Crystal, Space group, Method, Result
D023-ZrGa3(116) surface, "I4/mmm, no. 139", r²SCAN+rVV10, electron work function 4.31 eV
ZrTi2Ge, Cmcm, r²SCAN, maximum atomic magnetic moment μ_max 0.62 μ_B; saturation magnetization 0.00 T; magnitude of the spin polarization at the Fermi level 0.00 %; energy of the lowest non-ferromagnetic order relative to the ferromagnetic state -13 meV per magnetic atom
hexagonal AlTe, "P6_3/mmc, no. 194", G₀W₀@r²SCAN (with r²SCAN's spin-orbit coupling added), "theoretical G0W0+SOC direct band gap 2.88 eV; theoretical ΔE_g (direct minus fundamental, SOC-corrected G0W0) 1.01 eV"
Ba2InTaO6, Fm-3m, r²SCAN0, clamped-ion dielectric permittivity ε(∞) 3.96; lowest optical phonon frequency at Γ 85 cm^-1; highest phonon frequency at Γ with the non-analytical term correction 851 cm^-1